wurtzite gallium nitride, (F_i + As_N) complex, charge 0, spin 1/2, about Cs symmetry, nucleus: Ga with 4 N at 1.93 to 1.95 Å, 4.5 Å from the atom with the most spin, mean of 2 alike by PBEsol on HSE06 geometries (remark: this charge is never the stable one) => ⁶⁹Ga quadrupolar coupling constant C_Q 6.30 MHz, Voronoi atomic spin population ρ 0.004 electrons
clean (100) facet of the cubic polymorph of TaN (distorted structure), C atom (bonded to F and 2 C, and to Ta of the surface) of intact adsorbed hexafluorobutadiene, adsorbed at an areal density of 0.65/nm² by PBEsol ΔSCF on r2SCAN+rVV10 geometries (remark: not checked against measurements; the thin slab distorts; the surface is metastable, as it has a lower form; the slab is probably too thin, so it may be 0.4 eV off; at best metastable, as a reacted form is lower) => core-level C 1s binding-energy shift (relative to C bonded to 2 C and F in gaseous C4F6, after adding the adsorbate-free surface's work function) -3.71 eV
amorphous In-Ga mixed oxide with a molar In-to-Ga ratio of 1:2, In atom (bonded to 5 O at 2.07 to 2.25 Å), undefected host, quenched structure no. 7 by LAK on r2SCAN geometries (remark: such values missed their lab check, which had only other elements; a learned potential made the glass) => quadrupole coupling constant C_Q of ¹¹⁵In -132 MHz
hydroxylated hexagonal La2O3(0001), with 10.0 OH per nm², Cl atom (in AlCl2; bonded to Al; accepting an H bond from O; one of 2 alike) of the adsorbed product of the step O-H* + AlCl3 → O-AlCl2* + HCl, coverage 0.83 per nm² by PBEsol ΔSCF on r2SCAN+rVV10 geometries (remark: its lab check passed, but had no case like this; one of several forms of this termination; the surface is metastable, as it has a lower form; the product may have lower forms; a little less sure, as it converged slowly) => E_B(Cl 2p3/2) (adsorbate-free surface E_vac = 0, calibrated to one experimental line) 203.01 eV
amorphous In-Zn oxide (In:Zn = 5:1), In atom (bonded to 5 O at 2.02 to 2.21 Å), defect-free, quenched sample 7 by LAK on r2SCAN geometries (remark: such values missed their lab check, which had only other elements; a learned potential made the glass) => quadrupole coupling constant C_Q of ¹¹⁵In -134 MHz
alpha-Al2O3 (R-3c), C on O's site next to interstitial Cu, charge 0, spin 1/2, about C1 symmetry, nucleus: O with 4 Al at 1.85 to 2.10 Å and 1 Cu at 2.10 Å, 2.1 Å from the atom with the most spin by DD-PBE0 on HSE06 geometries => isotropic hyperfine parameter a for ¹⁷O -22.0 MHz, anisotropic ¹⁷O hyperfine coupling constant b (A∥ = a + 2b) -5.91 MHz, ¹⁷O C_Q 1.70 MHz, Voronoi atomic spin population ρ 0.030 electrons
wurtzite aluminum nitride (No. 186), (N_i + Si_Al) complex, charge +1, spin 1/2, about Cs symmetry, nucleus: Al with 4 N at 1.87 to 1.89 Å, 4.21 Å from the atom with the most spin, mean of 2 alike by r2SCAN on HSE06 geometries (remark: the isotropic part lacks core polarization) => isotropic hyperfine parameter a for ²⁷Al 4.28 MHz, ²⁷Al dipolar hyperfine coupling b (A_∥ = a_iso + 2b) 0.57 MHz
amorphous Al3O3N network, reaction Al-O + NH3 → Al-NH2 + H-O of one molecule with one Al-O bond, at one Al–O bond (1.98 Å) chosen for its low-lying transition state, where the attacked Al has 4 O and 1 N neighbors and the leaving O has 3 Al, at 89° and 138° to the bond by r2SCAN on r2SCAN+rVV10 geometries (remark: barely checked against measurements; a learned potential made the glass; other bonds change too; probably about 0.2 eV too low, to judge by coupled cluster on molecules; the search is unsure in glasses with a metal; includes the molecule's move from another atom, where it may react more easily; the attacked bond doesn't fully break; a higher saddle may lie on the way) => barrier height from the molecule's lowest-energy configuration adjacent to the bond 0.58 eV
W substituting for Si at the coincidence interface of C54 TiSi2(001) with Si-terminated 3C-SiC(111), one solute atom per 0.59 nm², matched at 3:7 surface cells, rotated by 10.7°, SiC strained by 1.6% and 1%, with a the shortest axis and c the longest by r2SCAN (remark: this method missed its lab check; an idealized interface, with no sites tried inside the SiC; includes a transfer of charge that parted faces wouldn't have) => Rice-Wang ΔW_sep per solute, solute retained on the cleaved SiC surface (< 0 embrittling) 3.62 eV, ΔW_sep (solute on the SiC fracture surface) 0.98 J m⁻²
the reaction H2* → 2 H* on Al/Ni-terminated NiAl(110) precovered with 14.9 H per nm², 0.94 nm² cell by r2SCAN+rVV10//rev-vdW-DF2 (remark: the same calculation in rev-vdW-DF2 missed its lab check on clean surfaces' barriers; DFT didn't follow the whole path; it binds differently on the clean surface) => change in transition-state energy from the clean surface, with both energies relative to the gas 0.30 eV
Co on Si sites of the (113) twin boundary in the C54 polymorph of TiSi2, coverage of 1.4 solute atoms per nm², with c the longest axis and a the shortest by PBEsol + Landauer transport (remark: the same calculation in r2SCAN missed its lab check on pure metals' clean boundaries; the solute changed the boundary's structure; may not be converged) => additional specific resistance due to the solute 0.23 fΩ m², ASR (area-specific resistance) 1.89 fΩ m², mean probability of electron backscattering at the interface 53.1 %, Landauer–Büttiker conductance per unit area 0.2815 ×10¹⁵ S/m²
monoclinic hafnium oxide (No. 14), (W_Hf + Sn_Hf) complex, charge state -1, total spin 1/2, approximate point group C1 by r2SCAN on HSE06 geometries (remark: this charge is never the stable one; may be spin-contaminated) => combined contribution of all hafnium atoms to the net spin magnetisation -0.01 electrons, combined contribution of all oxygen atoms to the net spin magnetisation -0.03 electrons, combined contribution of all tin atoms to the net spin magnetisation -0.35 electrons, combined contribution of all tungsten atoms to the net spin magnetisation 1.38 electrons
alpha-cristobalite SiO2 (101) surface carrying 4.9 × 10¹⁴ single silanols/cm², band of the Hf-O stretch of O bonded to Hf and Zn (mixed with the Zn-O stretch of O bonded to Hf and Zn; Si-O stretch of OH bonded to Si; one mode per cell) at the reacting site after the step Zn-O-H* + HfCl4 → Zn-O-HfCl3* + HCl (earlier: ZnMe2 binds at O-H and loses Me as CH4, then H2O replaces the grafted group's Me with OH, releasing CH4), slab model with a cell area of 1.6 nm² by r2SCAN+rVV10 (remark: the product may have lower forms) => mean internuclear distance r of the bonds taking part in the stretch 1.846 angstrom, Cartesian interatomic force constant along the bond 32.7 eV/Å², proportion of the band due to the named motion 41 %
amorphous gallium zinc oxide (2:1 Ga:Zn) with one O replaced by N, O site originally coordinated by two Ga at 1.80 and 1.84 Å and one Zn at 2.13 Å by DD-PBE0 (remark: a learned potential made the glass; not checked against measurements, and a related check on crystals missed; one site in one model) => ΔE for filling V_O with ½N2 (q = 0 → -1, E_F = E_CBM, negative if favorable) -0.59 eV, ΔE for filling V_O with ½N2 (q = +2 → -1, E_F = E_CBM, negative if favorable) -2.62 eV
gas-phase dissociative ionization e⁻ + Co(CO)2(NO)(NMe3) → Co(CO)(NO)(NMe3)⁺ + CO + 2 e⁻ by r2SCAN-D4//ωB97X-D3(BJ) (remark: not checked against measurements) => thermochemical threshold E_th(0 K) 8.49 eV
zircon (ZrSiO4), (La_Zr + La_Zr) complex, charge +2, spin 2, about C2 symmetry, nucleus: O with 1 Si at 1.65 Å and 1 Zr at 2.12 Å, with the most spin, mean of 2 alike by r2SCAN on HSE06 geometries (remark: the defect's images may have set the spin's place) => ¹⁷O C_Q -8.21 MHz, Voronoi atomic spin population ρ 0.517 electrons
amorphous form of In2O3, O atom (bonded to 4 In; 3.09 Å from the defect) at an O vacancy with one H 2.1 Å away (charge -1; as H on metal; the missing O was bonded to 3 In; the metals nearest to the vacant site are In at 1.6 Å, In at 1.8 Å, In at 2.1 Å, In at 3.6 Å and In at 3.8 Å) by r2SCAN (remark: not checked against measurements; a learned potential made the glass; it may ionize in a larger cell; metals trap two of the electrons, and in HSE06 such forms are almost never as stable as charge +1; without the cell's charged background, about 0.2 eV higher per unit of positive charge; with the core hole its sign may differ) => ΔE_B(O 1s, initial state) with respect to the pristine-film O average -0.17 eV, initial-state O 1s core-level shift (CLS) from the same atom's binding energy in the pristine structure -0.13 eV
gas-phase reaction Pt(MeCp)Me3 + NH3 → PtMe3(NH2) + MeCpH by PBE0-D3(BJ) (remark: not checked against measurements) => reaction entropy ΔS_r (298 K, 1 bar) 38 J/(mol K)
amorphous In-Ga-Zn-O (In:Ga:Zn = 4:1:1), O atom (bonded to 4 In; 2.85 Å from the defect) at an O vacancy holding one H (charge -1; as H on metal; the missing O was bonded to 4 In; nearest metals In at 1.9 Å, In at 1.9 Å, In at 2.2 Å, In at 2.7 Å and In at 3.9 Å) by HSE06 on r2SCAN geometries (remark: such values missed their lab check; a learned potential made the glass; it may ionize in a larger cell; metals trap two of the electrons, and in HSE06 such forms are almost never as stable as charge +1) => ¹⁷O C_Q 3.73 MHz
hexagonal pentatitanium trisilicide (No. 193), point defect B_i, preferred site, B with 6 Ti nearest neighbors, B2H6 as B source and H2 as by-product by RPBE on rescaled r2SCAN geometries (remark: not checked against measurements) => solution energy without ZPE correction -0.86 eV, solution energy including r2SCAN zero-point energy -1.19 eV
bare Rh(111), W atom (bonded to 6 Cl, and to Rh of the surface) of intact adsorbed WCl6, coverage 1.01 per nm² by RPBE ΔSCF on r2SCAN+rVV10 geometries (remark: its lab check passed, but had no case like this; its calibration, in a metal, may not carry over; at best metastable, as a reacted form is lower; less sure for a transition metal in a compound) => binding energy of the W 4f7/2 photoemission line (zero at the Fermi level, calibrated using one measured line) 32.44 eV
β-silicon nitride (No. 176), (V_N + Hf_Si) complex, charge 0, spin 1/2, on the N site with 3 Si at a mean 1.73 Å, about Cs symmetry, nucleus: Hf with 4 N at 2.01 to 2.74 Å, part of the defect and with the most spin by r2SCAN on HSE06 geometries => Voronoi atomic spin population ρ 0.266 electrons
zinc-blende SiGe (F-43m), vacancy of Ge next to a vacancy of Ge, an ordered alloy, net spin 1 μB at charge -1 and 0 μB at charge -2 by DD-r2SCAN (remark: the same atoms are lower as another defect) => (−/2−) defect level above the top of the valence band 0.64 eV, (−/2−) defect level below the bottom of the conduction band 0.46 eV
HZO (No. 7), point defect C_O, on the O sublattice with 2 Hf and 2 Zr neighbours, average bond length 2.19 Å, total magnetization 0 μB for q = +2 and 1 μB for q = +1, in a metastable structure at q = +1 by DD-r2SCAN (remark: it has rearranged away from the named sites; one charge is never the lowest (negative U); such values missed their lab check) => vertical emission energy for recombination of a conduction band electron with the defect in charge state +2 0.52 eV, vertical electron photoionization energy of the defect in charge state +1 2.71 eV